DFT results

HSE06 (partly with r²SCAN force constants) + T-matrix and Boltzmann transport gives Al_C in 4H-SiC (space group P63mc) (4H polytype, hexagonal carbon site, q = +1, 2 unpaired spins, without phonon-carrier scattering, defect density 1e20 cm⁻³) (remark: the same calculation in r2SCAN missed its lab check on dopants that give free carriers; the defect's scattering is probably a little low; leaves out scattering by the defect's spin or reorientation; from a small supercell, whose images affect the defect strongly) a mean phonon-defect scattering rate from the force-constant change alone (2 THz) of 0.77 ns⁻¹, a mean phonon-defect scattering rate from the force-constant change alone (3 THz) of 4.5 ns⁻¹, a mean phonon-defect scattering rate from the force-constant change alone (4 THz) of 20 ns⁻¹, a mean phonon-defect scattering rate from the force-constant change alone (6 THz) of 280 ns⁻¹, a mean phonon-defect scattering rate from the force-constant change alone (8 THz) of 230 ns⁻¹ and a mean phonon-defect scattering rate from the force-constant change alone (12 THz) of 130 ns⁻¹. HSE06 (partly with r²SCAN force constants) + T-matrix and Boltzmann transport predicts that Si on N's site in wurtzite AlN (space group P63mc) (charge -1, no free-carrier scattering, 1e20 defects/cm³) (remark: the same calculation in r2SCAN missed its lab check on dopants that give free carriers; the defect's scattering is probably a little low; the change in the bonds probably reaches beyond the atoms calculated) has a mean phonon-defect scattering rate from the force-constant change alone (2 THz) of 0.96 ns⁻¹, a mean phonon-defect scattering rate from the force-constant change alone (3 THz) of 6.3 ns⁻¹, a mean phonon-defect scattering rate from the force-constant change alone (4 THz) of 31 ns⁻¹, a mean phonon-defect scattering rate from the force-constant change alone (6 THz) of 210 ns⁻¹, a mean phonon-defect scattering rate from the force-constant change alone (8 THz) of 150 ns⁻¹ and a mean phonon-defect scattering rate from the force-constant change alone (12 THz) of 120 ns⁻¹. HSE06 (partly with r²SCAN force constants) + T-matrix and Boltzmann transport gives Co_Al in alpha-Al2O3 (space group R-3c) (charge state -1, 3 unpaired electrons, free-carrier scattering neglected, defect concentration 1 × 10²⁰ cm⁻³) (remark: the same calculation in r2SCAN missed its lab check on dopants that give free carriers; the defect's scattering is probably a little low; leaves out scattering by the defect's spin or reorientation) a mean phonon-defect scattering rate from the force-constant change alone (2 THz) of 0.11 ns⁻¹, a mean phonon-defect scattering rate from the force-constant change alone (3 THz) of 0.57 ns⁻¹, a mean phonon-defect scattering rate from the force-constant change alone (4 THz) of 1.9 ns⁻¹, a mean phonon-defect scattering rate from the force-constant change alone (6 THz) of 15 ns⁻¹, a mean phonon-defect scattering rate from the force-constant change alone (8 THz) of 47 ns⁻¹ and a mean phonon-defect scattering rate from the force-constant change alone (12 THz) of 90 ns⁻¹. HSE06 (partly with r²SCAN force constants) + T-matrix and Boltzmann transport gives Sn_Al in B3 AlP (net charge +1 per defect, number density 1 x 10^20/cm^3, scattering by free charge carriers excluded) (remark: the same calculation in r2SCAN missed its lab check on dopants that give free carriers; the defect's scattering is probably a little low) a mean phonon-defect scattering rate from the force-constant change alone (1 THz) of 0.0057 ns⁻¹, a mean phonon-defect scattering rate from the force-constant change alone (1.5 THz) of 0.044 ns⁻¹, a mean phonon-defect scattering rate from the force-constant change alone (2 THz) of 0.18 ns⁻¹, a mean phonon-defect scattering rate from the force-constant change alone (3 THz) of 1.3 ns⁻¹, a mean phonon-defect scattering rate from the force-constant change alone (4 THz) of 8.8 ns⁻¹ and a mean phonon-defect scattering rate from the force-constant change alone (6 THz) of 4.2 ns⁻¹. r²SCAN + T-matrix and Boltzmann transport predicts that H_i in beta-Ga2O3 (space group C2/m) (net charge +1 per defect, number density 1 x 10^20/cm^3, scattering by free charge carriers excluded) (remark: this method missed its lab check on dopants that give free carriers; the defect's scattering is probably a little low; the longest shear waves are probably too slow) has a mean phonon-defect scattering rate from the force-constant change alone (1 THz) of 0.071 ns⁻¹. PBEsol (partly with r²SCAN force constants) + T-matrix and Boltzmann transport predicts that interstitial Al in zinc-blende InP (space group F-43m) (charge +3, no free-carrier scattering, 1e20 defects/cm³) (remark: the same calculation in r2SCAN missed its lab check on dopants that give free carriers; the defect's scattering is probably a little low) has a mean phonon-defect scattering rate from the force-constant change alone (0.5 THz) of 0.015 ns⁻¹, a mean phonon-defect scattering rate from the force-constant change alone (1 THz) of 1.1 ns⁻¹, a mean phonon-defect scattering rate from the force-constant change alone (1.5 THz) of 56 ns⁻¹, a mean phonon-defect scattering rate from the force-constant change alone (2 THz) of 81 ns⁻¹ and a mean phonon-defect scattering rate from the force-constant change alone (3 THz) of 100 ns⁻¹. PBEsol (partly with r²SCAN force constants) + T-matrix and Boltzmann transport predicts that Ti_Si in beta-Si3N4 (space group P63/m) (neutral point defects, number density 1·10²⁰ cm⁻³) (remark: the same calculation in r2SCAN missed its lab check; this method makes the pure crystal's conductivity far too high) has a mean phonon-defect scattering rate from the force-constant change alone (2 THz) of 0.70 ns⁻¹, a mean phonon-defect scattering rate from the force-constant change alone (3 THz) of 6.2 ns⁻¹, a mean phonon-defect scattering rate from the force-constant change alone (4 THz) of 11 ns⁻¹, a mean phonon-defect scattering rate from the force-constant change alone (6 THz) of 78 ns⁻¹, a mean phonon-defect scattering rate from the force-constant change alone (8 THz) of 86 ns⁻¹ and a mean phonon-defect scattering rate from the force-constant change alone (12 THz) of 58 ns⁻¹. PBEsol (partly with r²SCAN force constants) + T-matrix and Boltzmann transport gives O_As in gallium arsenide GaAs (1×10²⁰ cm⁻³ neutral defects, each with 1 unpaired electron and oxygen relaxed off-center) (remark: the same calculation in r2SCAN missed its lab check; leaves out scattering by the defect's spin or reorientation; rough, as it relaxed to another structure than r2SCAN's; that move may be an artifact of one k-point) a mean phonon-defect scattering rate from the force-constant change alone (0.5 THz) of 0.059 ns⁻¹, a mean phonon-defect scattering rate from the force-constant change alone (1 THz) of 1.4 ns⁻¹, a mean phonon-defect scattering rate from the force-constant change alone (1.5 THz) of 13 ns⁻¹, a mean phonon-defect scattering rate from the force-constant change alone (2 THz) of 43 ns⁻¹, a mean phonon-defect scattering rate from the force-constant change alone (3 THz) of 52 ns⁻¹ and a mean phonon-defect scattering rate from the force-constant change alone (4 THz) of 86 ns⁻¹. HSE06 (partly with r²SCAN force constants) + T-matrix and Boltzmann transport gives Ni_B in BN (space group F-43m) (charge q = 0, 2S = 3, n_def = 1×10²⁰ cm⁻³) (remark: the same calculation in r2SCAN missed its lab check; leaves out scattering by the defect's spin or reorientation; from a small supercell, whose images affect the defect strongly) a mean phonon-defect scattering rate from the force-constant change alone (3 THz) of 0.073 ns⁻¹, a mean phonon-defect scattering rate from the force-constant change alone (4 THz) of 0.24 ns⁻¹, a mean phonon-defect scattering rate from the force-constant change alone (6 THz) of 1.5 ns⁻¹, a mean phonon-defect scattering rate from the force-constant change alone (8 THz) of 6.3 ns⁻¹, a mean phonon-defect scattering rate from the force-constant change alone (12 THz) of 98 ns⁻¹ and a mean phonon-defect scattering rate from the force-constant change alone (16 THz) of 120 ns⁻¹. PBEsol (partly with r²SCAN force constants) + T-matrix and Boltzmann transport predicts that Sn_Si in Si (neutral point defects, number density 1·10²⁰ cm⁻³) (remark: the same calculation in r2SCAN missed its lab check) has a mean phonon-defect scattering rate from the force-constant change alone (1 THz) of 0.0079 ns⁻¹, a mean phonon-defect scattering rate from the force-constant change alone (1.5 THz) of 0.044 ns⁻¹, a mean phonon-defect scattering rate from the force-constant change alone (2 THz) of 0.18 ns⁻¹, a mean phonon-defect scattering rate from the force-constant change alone (3 THz) of 7.5 ns⁻¹, a mean phonon-defect scattering rate from the force-constant change alone (4 THz) of 43 ns⁻¹ and a mean phonon-defect scattering rate from the force-constant change alone (6 THz) of 24 ns⁻¹. r²SCAN + T-matrix and Boltzmann transport gives a substitutional vanadium atom in diamond (C) (neutral charge state, 1 unpaired electron, defect concentration 1 × 10²⁰ cm⁻³) (remark: this method missed its lab check; leaves out scattering by the defect's spin or reorientation; rough, as its electronic state depends on the k-points) a mean phonon-defect scattering rate from the force-constant change alone (4 THz) of 1.4 ns⁻¹, a mean phonon-defect scattering rate from the force-constant change alone (6 THz) of 10 ns⁻¹, a mean phonon-defect scattering rate from the force-constant change alone (8 THz) of 76 ns⁻¹, a mean phonon-defect scattering rate from the force-constant change alone (12 THz) of 210 ns⁻¹, a mean phonon-defect scattering rate from the force-constant change alone (16 THz) of 200 ns⁻¹ and a mean phonon-defect scattering rate from the force-constant change alone (24 THz) of 120 ns⁻¹. PBEsol (partly with r²SCAN force constants) + T-matrix and Boltzmann transport gives O_i in c-BAs (neutral point defects, number density 1·10²⁰ cm⁻³) (remark: the same calculation in r2SCAN missed its lab check; from a small supercell, whose images affect the defect strongly; rough, as an atom is too loosely held to be harmonic) a mean phonon-defect scattering rate from the force-constant change alone (1.5 THz) of 0.17 ns⁻¹, a mean phonon-defect scattering rate from the force-constant change alone (2 THz) of 54 ns⁻¹, a mean phonon-defect scattering rate from the force-constant change alone (3 THz) of 7.7 ns⁻¹, a mean phonon-defect scattering rate from the force-constant change alone (4 THz) of 29 ns⁻¹, a mean phonon-defect scattering rate from the force-constant change alone (6 THz) of 34 ns⁻¹ and a mean phonon-defect scattering rate from the force-constant change alone (8 THz) of 35 ns⁻¹. PBEsol (partly with r²SCAN force constants) + T-matrix and Boltzmann transport predicts that Ca on In's site in ZnInGaO4 (space group R3m) (ordered model, charge -1, no free-carrier scattering, 1e20 defects/cm³) (remark: the same calculation in r2SCAN missed its lab check on dopants that give free carriers; the defect's scattering is probably a little low; the real, disordered material conducts heat much less well) has a mean phonon-defect scattering rate from the force-constant change alone (0.5 THz) of 0.0064 ns⁻¹, a mean phonon-defect scattering rate from the force-constant change alone (1 THz) of 0.089 ns⁻¹, a mean phonon-defect scattering rate from the force-constant change alone (1.5 THz) of 0.45 ns⁻¹, a mean phonon-defect scattering rate from the force-constant change alone (2 THz) of 29 ns⁻¹, a mean phonon-defect scattering rate from the force-constant change alone (3 THz) of 15 ns⁻¹ and a mean phonon-defect scattering rate from the force-constant change alone (4 THz) of 19 ns⁻¹. HSE06 (partly with r²SCAN force constants) + T-matrix and Boltzmann transport gives As_B in zinc-blende BP (defect charge +1, spin moment 1 μ_B, 1×10²⁰ defects per cm³, phonon-electron scattering not included) (remark: the same calculation in r2SCAN missed its lab check on dopants that give free carriers; leaves out scattering by the defect's spin or reorientation; from a small supercell, whose images affect the defect strongly) a mean phonon-defect scattering rate from the force-constant change alone (1.5 THz) of 0.099 ns⁻¹, a mean phonon-defect scattering rate from the force-constant change alone (2 THz) of 0.34 ns⁻¹, a mean phonon-defect scattering rate from the force-constant change alone (3 THz) of 2.2 ns⁻¹, a mean phonon-defect scattering rate from the force-constant change alone (4 THz) of 13 ns⁻¹, a mean phonon-defect scattering rate from the force-constant change alone (6 THz) of 210 ns⁻¹ and a mean phonon-defect scattering rate from the force-constant change alone (8 THz) of 110 ns⁻¹. r²SCAN + T-matrix and Boltzmann transport predicts that Pb_Ge in zinc-blende Ge0.5Si0.5 (ordered approximant, 1×10²⁶ neutral defects/m³) (remark: this method missed its lab check; the real, disordered material conducts heat much less well) has a mean phonon-defect scattering rate from the force-constant change alone (0.5 THz) of 0.0015 ns⁻¹, a mean phonon-defect scattering rate from the force-constant change alone (1 THz) of 0.024 ns⁻¹, a mean phonon-defect scattering rate from the force-constant change alone (1.5 THz) of 0.15 ns⁻¹, a mean phonon-defect scattering rate from the force-constant change alone (2 THz) of 0.98 ns⁻¹, a mean phonon-defect scattering rate from the force-constant change alone (3 THz) of 40 ns⁻¹ and a mean phonon-defect scattering rate from the force-constant change alone (4 THz) of 22 ns⁻¹.